DFT results

Crystal & Space group & System & Method & Remark & Result \\
\hline
Ge$_4$IrRh$_3$Y$_2$ & C222, #21 & - & HSE06 & - & density of states within about 0.4 eV of the Fermi level 0.312 states/eV per atom \\
Ge$_3$PS$_4$Y$_8$ & R$\bar{3}$m, #166 & - & HISS & - & density of states within about 0.4 eV of the Fermi level 0.144 states/eV per atom \\
delta-Cr & - & substitutional Ru (RuCr) (12-fold site), 1 out of 32 & HSE06 & - & density of states within about 0.4 eV of the Fermi level 0.438 states/eV per atom \\
Co$_2$MoRu$_7$ & Cm, #8 & neutral Ru vacancy (VRu) (site 7 of 7), 30-atom supercell & PBEsol & - & density of states within about 0.4 eV of the Fermi level 1.073 states/eV per atom \\
AgAuMg$_2$ & Fm$\bar{3}$m, #225 & substitutional Li impurity at the Mg site (LiMg), 1 out of 16 & r²SCAN & - & density of states within about 0.4 eV of the Fermi level 0.259 states/eV per atom \\
BaIr2BAs & I4mm & Ge substituting for As, 1 in 5 & HSE06 & - & density of states within about 0.4 eV of the Fermi level 0.275 states/eV per atom \\
In$_3$NiSc$_4$ & P4/mmm, #123 & - & PBEsol & - & density of states within about 0.4 eV of the Fermi level 0.708 states/eV per atom; spin polarisation near the Fermi level 8.59 %; largest spin moment on one atom 0.318 μB \\
B2 AlPd & Pm$\bar{3}$m, #221 & substitutional Sn impurity at the Pd site (SnPd), with 12.5% tin & LDA & - & density of states within about 0.4 eV of the Fermi level 0.246 states/eV per atom \\
InLaZn & P6$_3$mc, #186 & substitutional Cd impurity at the Zn site (CdZn), 1 out of 8 & LDA & - & density of states within about 0.4 eV of the Fermi level 0.384 states/eV per atom \\
CNNbTa & P3m1, #156 & substitutional Cl impurity at the N site (ClN) (site 3 of 3), 1 out of 12 & r²SCAN & - & density of states within about 0.4 eV of the Fermi level 0.358 states/eV per atom \\
CoMoRu$_5$W & Amm2, #38 & - & PBEsol & - & density of states within about 0.4 eV of the Fermi level 0.905 states/eV per atom \\
HfTa$_2$Te$_8$Zr & P$\bar{3}$m1, #164 & neutral native Te interstitial ($\mathrm{Te_{i}}$), 36-atom supercell & TM & doubtful: the cells may differ in a second way, such as a distortion that only some of them made, so their differences needn't come from the stated change & density of states within about 0.4 eV of the Fermi level 0.444 states/eV per atom \\